Simulation summary

Crystal	Symmetry	System	Theory	Remark	Defect–dislocation binding energy for q = -1, positive for attraction [eV]
hexagonal SiC	P63mc	Si-site Ga at an a-type TED, 4H form, slip vector 1/3⟨11-20⟩ on (1-100), line sense along [0001], best core structure found by energy, defect repeat distance along the line 10.1 Å	dielectric-dependent r2SCAN hybrid on r2SCAN geometries	the same calculation in r2SCAN missed its lab check in Si; may not be converged with the cell's size; a better reconstructed core would probably bind less	1.39